Simulation summary

- NiB₄O₇ (space group F-43m, cubic): r2SCAN+U maximum local magnetic moment 1.71 μ_B, saturation magnetization 0.00 T, ferromagnetic stabilization energy relative to the lowest competing magnetic order -11 meV per magnetic atom
- HgGe₂B₂O₆ (space group P2₁/c, monoclinic): hybrid DFT (HSE06) theoretical band gap 4.23 eV
- TmBN₂ (space group R-3m, rhombohedral): DFT (r2SCAN) heat of formation -1.65 eV per atom
- Ti2Os4ZnSi (space group R-3m), element: Zn: r2SCAN, harmonic lowest Γ-point optical phonon frequency (r2SCAN, negative if imaginary) 109 cm^-1, ω_max(Γ) (r2SCAN, no LO-TO splitting) 326 cm^-1, lowest phonon frequency at cell-doubling wave vectors from r2SCAN (negative values denote imaginary modes) 65 cm^-1, frequency of the most unstable phonon mode from r2SCAN (negative, or 0 if all modes are stable) 0 cm^-1, max. phonon freq. (r2SCAN) 357 cm^-1, centre of gravity of the r²SCAN vibrational density of states 199 cm^-1
- Al₂CuS₄ (space group Fd-3m, cubic): DFT (r2SCAN) heat of formation -0.96 eV per atom
- TaTc (space group Pm-3m): r2SCAN, for the best-conducting or the mean polarisation (remark: above a zero of ε1 at 0.89 eV that is too damped to count) lowest plasmon resonance energy (max-conductivity or avg. polarization) 15.76 eV
- AlMg₂CuS₄ (space group Pmn2₁, orthorhombic): DD-RSH-CAM with spin-orbit coupling theoretical excess of the smallest direct bandgap over the fundamental bandgap at the DD-RSH-CAM level 0.01 eV
- Co₄SiP₃ (space group Pm, monoclinic): DFT (r2SCAN) bulk modulus B 209 GPa
- CoWB (space group Pnma, orthorhombic): DFT (r2SCAN) elastic shear modulus 215 GPa, E 536 GPa
- YFe3 (space group R-3m), double counting: fixed, bands: r2scan, kelvin: 600, wavelength: 5000: r2SCAN+DMFT at 600 K with a fixed double counting paramagnetic gap from the DMFT optics calculation 0.0 eV, R(5000 nm) from DMFT 84 %, α(5000 nm) from DMFT 29.1 per μm, optical spectral weight ratio SW_DMFT/SW_band (0.5 eV cutoff) 85 %, share of incident solar energy absorbed by a flat surface in DMFT 35 %, DMFT luminous transmittance of a 10 nm thick metallic film 23 %
- Zn₂PI (space group Pna2₁, orthorhombic), (110)-oriented surface: r2SCAN+rVV10 surface energy per unit area 0.53 J/m2
- RbSi₂ (space group P-3m1, trigonal): rev-vdW-DF2 heat of formation 0.02 eV per atom